First-principles data

| crystal | space group | system | method | remark | atomic volume [Å3/atom] |
|---|---|---|---|---|---|
| RuCrCN | P6_3mc | pressure: 7.5 GPa | AM05 | - | 8.7 |
| Mn2Fe2N | Pmma | - | GGA-PBEsol | doubtful | 10.0 |
| cubic antiperovskite Ba3NAs | - | +0.5% uniaxial strain parallel to [111] | r2SCAN+D3(BJ) | - | 31.9 |
| WGeO4 | Pnna | - | r²SCAN | - | 13.2 |
| Nb2TiN3 | P2/m | - | GGA-PBE | - | 10.4 |
| ordered MoSi0.5Ge1.5 | Pm | pressure: 5 GPa | CHGNet 0.3.0 (machine-learned potential) | - | 15.1 |
| GeSi2N4 | Pm | - | GGA-PBE | - | 11.3 |
| GaAlSb2 | P-4m2 | - | r2SCAN+rVV10 | - | 28.8 |